{"compound": "Al-decorated Σ11 (113)[1-10] STGB of FCC Ir", "system": "substituting for Ir, 1.17 solute atoms per nm²", "method": "PBEsol + Landauer transport", "remark": "the same calculation in r2SCAN missed its lab check on pure metals' clean boundaries; may not be converged", "ΔγGB (specific resistance change from the clean GB) [fΩ m²]": 0.073, "area-normalized resistance [fΩ m²]": 0.351, "mean electron reflectance [%]": 41.9, "Landauer–Büttiker conductance per unit area [×10¹⁵ S/m²]": 1.192}
{"compound": "acidic hydrolysis of the SiC or SiCO cluster model Si(OH)3-CH2SiH3 at its Si–C bond by H3O⁺ in the aqueous phase", "system": "4 further explicit waters, etchant at 1 mol/L, direct path with no adduct", "method": "B3LYP-D4/C-PCM", "remark": "this method missed its lab check; probably too high, as the hydronium must stay beside the bond", "ΔG(lower → upper point) at T = 25 °C using the barrier-determining pair from ωB97M-V [kJ mol⁻¹]": 156.8}
{"compound": "aqueous cleavage of the Ge-Ge bond of Ge(GeH3)(OH)2-GeH3 (a cluster model of germanium) by water (helped by F⁻)", "system": "3 further explicit waters, etchant at 1 mol/L, an alternative to the lowest path found, associative path", "method": "ωB97M-V/SMD//B3LYP-D4", "remark": "this method missed its lab check; ωB97M-V's barriers for Ge and SiGe are far above those from measured etch rates", "overall free-energy barrier ΔG‡ (25 °C, largest climb from the reactants or any earlier minimum) [kJ mol⁻¹]": 116.0}
{"compound": "Sc adatom on Al-terminated L12 Al3Sc(210)", "system": "ideal cut, lowest-energy termination", "method": "r2SCAN + transition-state theory with r2SCAN vibrations", "remark": "this method missed its lab check on pure metals' adatoms; uses lower magnetic states in which it wasn't relaxed; this ideal face wouldn't be stable in equilibrium", "log10 of the defect diffusivity along [001] in cm²/s at 300 °C": -8.8}